DFT results

intermetallic Y2Ru (#62) by DFT-r2SCAN -> density 6.41 g/cm³, energy above competing phases 46 meV/atom, cohesive energy 5.13 eV/atom, states at Fermi level 0.39 per eV per atom
MnO6SnTe (#150) by r2SCAN+U -> density 6.10 g/cm³, energy above competing phases -8 meV/atom